First-principles data

formula	space group	functional	wavelength (dip in reflectance) [nm]	reflectance (dip in reflectance) [%]
La6Sn3O2	I4/mmm	r²SCAN	530	38